* MoTiS₄ [P6̄m2], selenium-for-sulfur substitution (SeS) (next to 3 Mo), 1 of 16 replaced: rev-vdW-DF2 mean density of states in a window of roughly ±0.4 eV centred on EF 0.233 states/eV per atom
* CuZnSSe [P3m1]: PBE lowest optical-branch frequency at the BZ center (negative for an imaginary mode) 62.36 1/cm
* Hf2Ta3C5 [Immm], neutral Ta-on-Hf antisite, 30-atom cell: PBE mean density of states in a window of roughly ±0.4 eV centred on EF 0.273 states/eV per atom
* BiSrS₂F [P4/nmm], two-dimensional (2D) nanosheet, 1L nanosheet: HSE06@PBE E_vac − E_CBM 4.16 eV
* LiRhAl2 [Fm-3m]: PBEsol mean density of states in a window of roughly ±0.4 eV centred on EF 0.376 states/eV per atom
* Pb2Sn2SeS3 [Fmm2]: r2SCAN atomic volume 26.7 Å³/atom
* In4N3P [P-43m], neutral In interstitial, 32-atom cell, from the pure elements: SevenNet-l3i5+D3(BJ) (machine-learned potential) defect formation energy 2.41 eV
* O3-type CrNaS₂, neutral chromium vacancy (VCr), 28-atom supercell: r2SCAN cell spin magnetic moment 15 Bohr magnetons, maximum atom-resolved spin moment 2.933 Bohr magnetons